Calculated properties

With PBEsol, we obtain for the (100) surface of Ti2RuNiGe2 in Pmn21 (3.8 Å film) a surface formation energy of 2.04 J/m².
Calculations on the (100) facet of ScAuAg in No. 129 (thickness t = 7.0 Å) with r2SCAN yield a surface formation energy of 1.62 J/m².
With PET-OMAD-S (machine-learned potential), we obtain for the (110) facet of Zr4RuRh in No. 123 (thickness t = 6.9 Å) a surface formation energy of 1.67 J/m².
Calculations on the (001) facet of YFeAl4 in No. 51 (thickness t = 13.3 Å) with r2SCAN yield a surface formation energy of 1.47 J/m².
With WC, we obtain for the (001) facet of CaMgIn in No. 129 (thickness t = 16.4 Å) (remark: doubtful: it includes the strain energy of another functional's geometry) a surface formation energy of 0.62 J/m².
With PET-MAD-S 1.6 (machine-learned potential), we obtain for the (11-20) surface of Sc4InBiN2 in P-6m2 (6.6 Å film) a surface formation energy of 1.22 J/m².
With r2SCAN, we obtain for the (100) facet of Mn3Pd7 in No. 12 (thickness t = 20.3 Å) (remark: not the ground state; doubtful: it includes the strain energy of another functional's geometry) a surface formation energy of 1.63 J/m².
With HSE06, we obtain for the (010) facet of Ta5Pt in No. 65 (thickness t = 13.5 Å) (remark: doubtful: it includes the strain energy of another functional's geometry) a surface formation energy of 3.18 J/m².